Calculated properties

the gas-phase protolysis WCl5 + CH3OH → W(CH3O)Cl4 + HCl
functional: transition-state theory with Eckart tunneling on ωB97M-V//ωB97X-D3(BJ)
remark: this method missed its lab check on rates; overstated, as the saddle lies below the reactants; strong spin-orbit coupling is left out
base-10 logarithm of the high-pressure-limit probability of reaction per collision at 100 °C: -3.5
base-10 logarithm of the high-pressure-limit probability of reaction per collision at 200 °C: -3.8
base-10 logarithm of the high-pressure-limit probability of reaction per collision at 300 °C: -3.9
base-10 logarithm of the high-pressure-limit probability of reaction per collision at 400 °C: -4.0

clean TiN(100), reaction [C6H13S]* + MoCl5 → Cl* + [C6H13S]MoCl4 at a full inhibitor layer of hexanethiol (bound by HexSH → C6H13S* + ½ H2; 5.6 per nm²), at a gas pressure of 10 Pa, in a 1.78 nm² simulation cell
functional: transition-state theory on optB88-vdW//r2SCAN+rVV10
remark: not checked against measurements; a higher saddle may lie on the way; from a constrained structure, not a true saddle; with estimated vibrations
log10 of the reactive sticking coefficient at 400 °C: -20.5

the gas-phase silylation MoO2Br2 + SiHCl3 → MoO2(SiCl3)Br + HBr
functional: transition-state theory with Eckart tunneling on ωB97M-V//ωB97X-D3(BJ)
remark: not checked against measurements
base-10 logarithm of the high-pressure-limit probability of reaction per collision at 100 °C: -29.5
base-10 logarithm of the high-pressure-limit probability of reaction per collision at 200 °C: -24.3
base-10 logarithm of the high-pressure-limit probability of reaction per collision at 300 °C: -20.9
base-10 logarithm of the high-pressure-limit probability of reaction per collision at 400 °C: -18.5

a-Si3N4 with 4.3 NH2/nm² and 4.3 NH/nm², reaction Mo(PhEt)2 → Mo(PhEt)* + PhEt (Mo(PhEt)2 = bis(ethylbenzene)molybdenum), at a gas pressure of 10 Pa, in a 1.16 nm² simulation cell
functional: transition-state theory on rev-vdW-DF2//r2SCAN+rVV10
remark: this method missed its lab check on sticking probabilities; a lower path may exist; a structure isn't fully relaxed; an upper limit; from a constrained structure, not a true saddle; its edge-sharing tetrahedra may be unusually reactive; one patch of a glass that a learned potential made; the slab has a lower form; with estimated vibrations
log10 of the reactive sticking coefficient at 250 °C: -16.9